DFT results

gaseous As(NH2)(NHtBu)2, name: aminobis(tert-butylamino)arsine by ωB97X-D3(BJ) => arsenic–nitrogen distance (centre to ligand) 1.849 angstrom, N-As-N bond angle (min.) 94 °, ∠(N–As–N)_max 99 °